Simulation summary

the gas-phase dissociative electron attachment e⁻ + SiMe3(NMe2) → SiMe2(NMe2) + CH3⁻ was studied in CCSD(T)//ωB97X-D3(BJ) (remark: not checked against measurements), where its thermochemical threshold energy at 0 K equals 3.80 eV. the gas-phase dissociative ionization e⁻ + NEt2 → NEt⁺ (rearranged) + C2H5 + 2 e⁻ (parent molecule: diethylaminyl radical) was studied in PBE0-D3(BJ)//ωB97X-D3(BJ) (remark: not checked against measurements), where its thermochemical threshold energy at 0 K equals 9.97 eV.